Task: estimate the DFT (r2SCAN) result for a (221)-oriented surface of GaZnTi6 (#200).
Answer: E_surf 2.06 J/m2

Q: What does vdW-DF3-opt2 give for CaSb4Te7 (#164)?
A: The mass per unit volume is 6.04 g/cm^3 and the energy relative to competing phases is 21 meV/atom.

Q: What does hybrid DFT (HSE06) give for Al2InAs3 (#9)?
A: The valence band complexity factor Nv*K* from HSE06 is 1.5, the mh* in the lightest direction (HSE06) is 0.44 m_0, the mh* in the heaviest direction (HSE06) is 0.66 m_0, the minimum vertical separation between the two highest valence bands near the VBM (HSE06) is 0.02 eV, the assured hole complexity factor calculated with the HSE06 hybrid functional is 1.5 and the assured DOS mass md* for holes from HSE06 is 0.69 m_0.

Q: What does DFT (r2SCAN) give for In3NiBi12O28 (#1)?
A: The volume per atom is 14.4 A^3/atom.

Task: estimate the DFT (r2SCAN) result for the (30-32) surface of HfRhGa (P-62m).
Answer: E_surf 1.83 J/m2

Task: estimate the DFT (r2SCAN) result for a helium interstitial in Hf6ScN8 (#225).
Answer: binding energy (BE) of one additional He atom -0.79 eV, lattice volume expansion due to a single helium interstitial 1.5 Å3 and change in total magnetization of the cell upon insertion of one He atom 0.00 μB

Q: What does r2SCAN+rVV10 give for a (001)-oriented surface of PbS3 (#11)?
A: The E_surf is 0.18 J/m2.

Task: estimate the DFT (r2SCAN) result for In2Au6Cu (#136).
Answer: ΔHf -0.12 eV per atom

Q: What does r2SCAN+rVV10 give for SnBeAg2Se4 (#121)?
A: The shear modulus μ is 17 GPa and the Young modulus is 47 GPa.

Q: What does DFT (r2SCAN) give for HgAl2S4 (Fd-3m)?
A: The magnetic moment per atom is 0.00 μB/atom.

Q: What does DFT (r2SCAN) give for Ta2Ca4O9 (#165)?
A: The ε_elec from r2SCAN is 3.64.

Q: What does DFT (r2SCAN) give for interstitial H in Sc2FeAl8 (P4/mmm)?
A: The change in total magnetization of the cell upon insertion of one H atom is 0.28 μB.

Task: estimate the DFT (r2SCAN) result for a neutral lithium vacancy defect in Zn4Rh2Li3 (#164).
Answer: vacancy-induced Δμ_tot 0.00 μB

Task: estimate the r2SCAN+U result for V2Si4O11 (#2).
Answer: K0 93 GPa

Task: estimate the DFT (PBEsol) result for a (111)-oriented surface of Zr3P (#86).
Answer: E_surf 1.99 J/m2

Task: estimate the r2SCAN+rVV10 result for Sn8Zn3Cd4CoSb16 (#82) (remark: the magnetic order is undecided).
Answer: magnetic moment per atom 0.09 μB/atom

Task: estimate the DFT (r2SCAN) result for L12 Al3Li.
Answer: mass per unit volume 2.28 g/cm^3, energy relative to competing phases 13 meV/atom, atomisation energy per atom 3.18 eV per atom and density of states at the Fermi energy 0.30 per eV per atom

Task: estimate the DFT (r2SCAN) result for Mn8Si (#42).
Answer: lowest antisite pair formation energy 0.26 eV

Task: estimate the r2SCAN+rVV10 result for GeNb2Te4 (#14).
Answer: volume per atom 26.4 A^3/atom

Task: estimate the DFT (r2SCAN) result for Mg5Hg3 (P63/mcm).
Answer: shear modulus μ 27 GPa and Young modulus 67 GPa

Q: What does DFT (r2SCAN) give for Ga2ZnZr (#123)?
A: The ΔHf is -0.53 eV per atom.

Q: What does DFT (r2SCAN) give for OsBi31O32Se16 (#99)?
A: The maximum local moment m_max is 2.89 μB, the saturation magnetisation μ_0M_s is 0.00 T and the min(E_non-FM) − EFM is -6 meV per magnetic atom.

Q: What does evGW0 from r2SCAN give for AgRbO (#139)?
A: The Eg^dir (evGW₀) is 3.63 eV.

Task: estimate the DFT (r2SCAN) result for Rh16TaW7O48 (Fmmm).
Answer: mass per unit volume 8.29 g/cm^3, energy relative to competing phases 2 meV/atom, atomisation energy per atom 5.53 eV per atom and density of states at the Fermi energy 0.23 per eV per atom